Calculated properties

At the r2SCAN+rVV10 level, w-Al₀.₇₉₆B₀.₂₀₄N with a 180° domain wall on (101̄0) (zigzag IDB*, single disorder realization, 216 sites) (remark: not checked against measurements) shows a DW energy of 247 mJ/m². At the r²SCAN level, a Ga atom (bonded to 4 O; 3.56 Å from the defect) at interstitial H (charge +1; as a hydroxyl; nearest metals Ga at 2.3 Å, Zn at 2.5 Å, Zn at 2.6 Å, Ga at 2.6 Å and Zn at 2.8 Å) in InGaZnO₄ (amorphous, quench rate = 270 K/ps) (remark: such values missed their lab check; a learned potential made the glass; includes a lasting rearrangement of the glass) shows a ⁷¹Ga quadrupole coupling constant (C_Q) of 19.4 MHz and an EFG asymmetry parameter η of 0.58. At the RPBE on PBEsol geometries level, Cu on Ru's site at the basal ⟨a⟩ edge dislocation in Ru (P6₃/mmc) (1/3⟨11-20⟩(0001) slip system, line direction ξ = ⟨1-100⟩, 1 defect per 9.3 Å of line length) (remark: the same calculation in r2SCAN missed its lab check in other metals) shows an Eb to the dislocation, positive if attractive of 0.81 eV. According to r2SCAN-D4/SMD//B3LYP-D4 with no outer waters, the aqueous conversion of [Ce(HO2)3(H2O)3] (roughly tricapped trigonal prismatic, doublet, ligand bound by 3 O and 3 OH, protonated at coordinated O ×3) to [Ce(HO2)3(H2O)2] (dodecahedral, doublet, ligand bound by 3 O and 3 OH, protonated at coordinated O ×3) (balanced by liquid water; ligand, in any protonation state: peroxide) (remark: not checked against measurements; Ce's f orbital was held fixed, which can move it by several kJ/mol) has a standard Gibbs energy change at 25 °C of 0.1 kJ mol⁻¹. According to B2GP-PLYP-D3(BJ)//ωB97X-D3(BJ), CF₂⁺ formation from an isolated C₂F₄ molecule (e⁻ + C₂F₄ → CF₂ + CF₂⁺ + 2e⁻) (parent molecule: tetrafluoroethylene) (remark: this method's mean absolute error is over its lab check's limit) has a thermochemical onset at 0 K of 14.23 eV. According to rev-vdW-DF2, the step with initial state cyclo[C(CH₂CH₃)(O)CHCHCHCH]* and final state CH₃CH₂C(O)CHCHCHCH* on Co (0001) (remark: not checked against measurements) has a reaction energy for separately adsorbed reactants and products of -0.19 eV. According to RPBE//rev-vdW-DF2, the reaction MoH2Cp2* → MoH2(cyclo[CCHCHCHCH])(Cp)* + H* on Mo(110) precovered with 11.4 NH per nm² (in-plane cell area 1.75 nm²) (remark: it may split as it lands; the layer rearranges into a higher form than its reference, and a lower one may exist; the barrier may be too low, as DFT didn't follow the whole path; the reactant is unbound in this method, so this means little) has an energy barrier for the surface reaction from the adsorbed initial state of 2.88 eV. At the r2SCAN + T-matrix and Boltzmann transport level, interstitial Cu in beta-Ga2O3 (C2/m) (charge +1, no free-carrier scattering, 1e20 defects/cm³, averaged over directions) (remark: this method missed its lab check on dopants that give free carriers; the defect's scattering is probably a little low; probably a little high, from the phonon mesh) shows a reduction in lattice thermal conductivity at 300 K of 17 % and a Δ(1/κ) at 300 K of 11 m K/kW. According to r²SCAN, substitutional technetium on the hafnium site in baddeleyite-type hafnia (in its lowest form at each charge) (remark: not checked against measurements) has an acceptor ionization energy (0/1-) of 3.33 eV, a pressure derivative of the (0/-1) level position above the valence-band maximum of 18 meV/GPa and a pressure coefficient of the (0/-1) transition level relative to the conduction band, as depth below the CBM of -13 meV/GPa. At the r²SCAN level, interstitial hydrogen in amorphous indium zinc oxide (In:Zn = 2:1) (charge -1, with H bonded to Zn at 1.91 Å, In at 2.01 Å, Zn at 2.06 Å, and 2.59 Å from the nearest O) (remark: a learned potential made the glass; this method's wavenumbers just missed their lab check) shows a wavenumber of the stiffest harmonic H mode of 1111 cm^-1 and a net atomic charge of H from Bader analysis of -0.49 e. According to CCSD(T)//ωB97X-D3(BJ), the EI fragmentation pathway OsBr + e⁻ → Os⁺ + Br + 2e⁻ (gas phase) (remark: not checked against measurements; includes a large, rough spin-orbit shift) has a thermochemical onset at 0 K of 11.17 eV. According to HSE06, the antimony–vacancy complex (Sb_Si–V_Ge) in zinc-blende SiGe (F4̄3m) (ordered alloy, total magnetic moment 1 μB for q = 0 and 0 μB for q = -1) (remark: the same atoms are lower as another defect; may be a broken-symmetry spin state; it has rearranged away from the named sites) has a ΔQ (0/-1) of 9.40 amu^½ Å and a max. atomic displacement, 0/-1 of 0.66 Å. According to r2SCAN+rVV10, the etch step (*O)2Si(CH3)2 + HF(g) + H2O(g) → (*O)SiF(CH3)2 + *OH + H2O(g) (HF breaking the Si-O back bond, with H2O as the proton's relay) on amorphous SiO₂ surface bearing 4.1 Si-CH₃ groups per square nanometer (at the Si atom initially bonded to two O (1.64, 1.65 Å) and two C (1.84, 1.85 Å), 1.65 Å bond cleaved, 1.45 nm² surface cell) (remark: a lower adsorbed state, with the proton already passed, may exist; one patch of a glass that a learned potential made; one site of one small amorphous model) has a ZPE correction to Ea (adsorbed state → TS) of -0.04 eV and a zero-point correction ΔE_ZPE to the adsorption energy of the co-adsorbed reactant pair of 0.16 eV. At the ωB97M-V/C-PCM//B3LYP-D4 level, the Mo–O bond-breaking reaction with two HF in aqueous etching of MoO₃, modeled by the MoO₂(OH)-OMoO₂OH cluster (+3 explicit H2O, 1 M etchant in already associated form, alternative to the lowest route found, entering ligand binds the metal first) (remark: this method missed its lab check; the metal has fewer neighbors than in many solids, so may react far more easily than its film; the metal may hold too few waters; ωB97M-V's barriers on metals are below measured ones; forms with a further bridge, which can be much lower, were left out) shows a ΔG‡(25 °C, largest rise from reactants or any earlier minimum) of 43.9 kJ mol⁻¹. According to r²SCAN, a Si vacancy near the interface of SiO2 on Si(001) under 1.5% biaxial tension (Δz = 2.1 Å into Si from interface 1, site with coordination 4 (all Si)) (remark: one site in one model; one charge is only metastable; the defect moves or rebonds away from this site; includes a wider rearrangement of the stack; the same calculation in HSE06 missed its lab check) has an Et − Ev (+2/+1), Si of -0.09 eV, an Et − Ev (+2/0), Si of -0.12 eV and an Et − Ev (+1/0), Si of -0.15 eV. According to ωB97M-V/C-PCM//B3LYP-D4, the reaction of Si(CH₃)₃(OSi(OH)₃) with NH₂OH in water to form Si(CH₃)₃(ONH₂) and Si(OH)₄ (undissociated species, c = 1 mol/L, pure H2O as implicit solvent only) (remark: checked against only a few measurements) has a change in Gibbs energy on reaction at 25 °C of 19.0 kJ mol⁻¹. At the LDA level, Zn-substituted polar orthorhombic Hf₀.₅Zr₀.₅O₂ with Zn on 3.12% of cation sites and 1.56% of the O sites vacant to compensate it ((111)-oriented film at -2% biaxial strain, single Zr₁₆Hf₁₅ZnO₆₃ special quasirandom structure) (remark: not checked against measurements) shows an a-axis lattice parameter of 5.149 Å, a cell length b of 4.968 Å and a c-axis lattice constant of 4.994 Å. According to HISS, the iron–hydrogen complex (Feᵢ–Hᵢ) in Si (overall spin moment 2 μB when the defect charge is +1, 3 μB when it is 0, metastable arrangement when it is +1) (remark: such values missed their lab check) has a full width at half maximum of the emission band at 0 K for electron capture at charge +1 of 0.12 eV and an emission FWHM at 0 K for hole capture in charge state 0 of 0.11 eV. At the optB88-vdW//rev-vdW-DF2 level, SiBrCl₃ surface species on an WSi₂(112) slab (tetragonal, Si-terminated) (remark: the same calculation in rev-vdW-DF2 missed its lab check) shows an energy of adsorption (negative = exothermic) of -0.56 eV and a formation energy referenced to gas-phase HCl, SiH₄, HBr and H₂ of -3.77 eV. At the rev-vdW-DF2 level, Co/Si-terminated CoSi₂(110) with adsorbed cyclo-C(CH₂CH₃)(SiH₃)CHCHCHCH (remark: this method missed its lab check on binding energies) shows a harmonic Gibbs free energy of adsorption at 10 Pa and 200 °C of -0.14 eV, a harmonic Gibbs free energy of adsorption at 10 Pa and 300 °C of 0.17 eV and a harmonic Gibbs free energy of adsorption at 10 Pa and 400 °C of 0.47 eV. At the B2GP-PLYP-D3(BJ)//ωB97X-D3(BJ) level, the gas-phase ion-pair formation e⁻ + IrO2Br → IrOBr⁺ + O⁻ + e⁻ (remark: not checked against measurements; spin-contaminated) shows a thermochemical onset at 0 K of 13.76 eV. According to PBE0-D3(BJ)/SMD//B3LYP-D4, the reaction of F⁻ with the Si(SiH₃)₃–Cl cluster model of halogen-etched Si that breaks the Si–Cl bond in water (6 added explicit waters, c(etchant) = 1 mol/L, along the associative path) (remark: this method missed its lab check) has a Gibbs free energy of the reactant complex relative to the separated reactants at 25 °C of 17.5 kJ mol⁻¹, a free energy of the adduct intermediate relative to the isolated reactants at 25 °C of -15.4 kJ mol⁻¹ and a free energy of the product complex with respect to the isolated reactants at 25 °C of -27.9 kJ mol⁻¹. According to RPBE on r2SCAN+rVV10 geometries, one K atom on free-standing monolayer 1T-PtSe2 with one Pt vacancy (remark: the same calculation in r2SCAN+rVV10 missed its lab check; the highest hop lies on one face, not in the crossing) has an ETS (through-sheet penetration, free atom = 0) of -0.76 eV and an energy change from an adatom on the pristine sheet to the transition state for crossing the sheet of 0.68 eV. At the LAK + Landauer transport level, Ni on Si sites of the (011) twin boundary in the C54 polymorph of TiSi₂ (solute coverage 3.53 nm⁻², axes a < b < c) (remark: the same calculation in r2SCAN missed its lab check on pure metals' clean boundaries; may not be converged) shows a ΔγGB (specific resistance change from the clean GB) of 1.13 fΩ m², a RA product of 1.94 fΩ m², a 1 − T̄ (T̄ = mean electron transmission probability) of 54.4 % and a Landauer conductance per unit area of 0.2804 ×10¹⁵ S/m². At the ωB97M(2)//PBE0-D3(BJ) level, the gas-phase reaction Zr(NMe2)3(OSiH3) → Zr(NMe2)2(OSiH3) + NMe2 (remark: not checked against measurements) shows a bond dissociation enthalpy at 298 K of 372.1 kJ mol⁻¹. At the ωB97M-V/SMD//B3LYP-D4 with no outer waters level, aqueous [InI(H2O)5]²⁺ (octahedral, singlet) shows an In partial atomic charge (IAO) of 1.43 e, an IAO-derived charge of ligand I of -0.34 e, an average H2O ligand charge (IAO) of 0.18 e and an IAO charge on the most positive H of 0.445 e. According to rev-vdW-DF2, splitting of chemisorbed Ta(CH₃)₂ into adsorbed Ta(CH₂)(CH₃) and a hydrogen adatom on Al-terminated Al₃Ta(110) (remark: the barrier may be too low, as DFT didn't follow the whole path) has a dTS(C-H), breaking bond of 1.54 Å, a rigid-slab imaginary frequency at the first-order saddle point, given as a positive number of 1040 cm^-1, a net Bader charge of the adsorbate at the transition state of -0.84 e and a ZPE difference between transition state and initial state of -0.12 eV. According to r2SCAN+rVV10, W(NtBu)2(NMe2)2 adsorbed on bare bixbyite In2O3(111) (associative (non-dissociative) adsorption at 0.56 nm⁻²) has a Q_Bader(adsorbate), net of 0.16 e and a vacuum level shift ΔE_vac due to adsorption of -0.89 eV. At the optB88-vdW//rev-vdW-DF2 level, an adlayer of EtCp on Ni/Si-terminated NiSi(010) (axes b < a < c) (in-plane cell area 1.73 nm²) (remark: not checked against measurements) shows an average formation energy per adsorbate at a coverage of 0.6 nm⁻², relative to gas-phase CH₄ and H₂ of 5.21 eV, an average formation energy per adsorbate at a coverage of 1.2 nm⁻², relative to gas-phase CH₄ and H₂ of 5.33 eV, an average formation energy per adsorbate at a coverage of 1.7 nm⁻², relative to gas-phase CH₄ and H₂ of 5.40 eV, an average formation energy per adsorbate at a coverage of 2.3 nm⁻², relative to gas-phase CH₄ and H₂ of 5.55 eV, an average formation energy per adsorbate at a coverage of 2.9 nm⁻², relative to gas-phase CH₄ and H₂ of 5.76 eV and an average formation energy per adsorbate at a coverage of 3.5 nm⁻², relative to gas-phase CH₄ and H₂ of 5.91 eV. At the r2SCAN + a Boltzmann size-effect model level, B2 MgAu (Pm-3m) ((111) top surface, current in that plane and perpendicular to [10-1], single crystal with fully diffuse surfaces) (remark: not checked against measurements; its bulk resistivity comes from a calculation that missed its lab check) shows a ρ_film (5 nm, 295 K) of 15.9 micro-ohm cm, a ρ_film (10 nm, 295 K) of 10.8 micro-ohm cm and a ρ_film (20 nm, 295 K) of 8.17 micro-ohm cm. According to ωB97M-V//ωB97X-D3(BJ), the gas-phase dissociative electron attachment e⁻ + CClBr2I → CClBrI⁻ + Br (remark: not checked against measurements) has a thermochemical onset at 0 K of -0.05 eV. At the PBEsol (partly with r2SCAN force constants) + T-matrix and Boltzmann transport level, arsenic at the oxygen position (As_O) in MgO (1 × 10²⁰ cm⁻³ neutral defects, each with 1 unpaired spin, at 300 K within the RTA) (remark: the same calculation in r2SCAN missed its lab check; leaves out scattering by the defect's spin or reorientation; sensitive to a small gap between the defect's levels) shows a phonon frequency at 50% cumulative lattice thermal conductivity of 6.0 THz and a cutoff phonon mean free path for 50% accumulation of κ_lat of 21 nm.